Computed values

Task: estimate the PBEsol on HSE06 geometries result for Y on Hf's site next to a vacancy of O in HfO2 [Pca21] (charge 0, spin 1/2, on the O site with 3 Hf at a mean 2.10 Å, about C1 symmetry) (remark: the electron may be partly the host's own).
Answer: net spin on all the Hf atoms 0.44 electrons, net spin on all the O atoms 0.36 electrons and net spin on all the Y atoms 0.20 electrons